At the LAK level, rock-salt TiN (Fm-3m) shows a N(E) within ~0.2 eV of EF of 0.427 states/eV per atom and a mean carrier speed at the Fermi energy of 7.041 10⁵ m/s.
At the HSE06 level, ScTi₄Cu intermetallic (P4/mmm, no. 123) shows a calculated band gap Eg of 0.00 eV.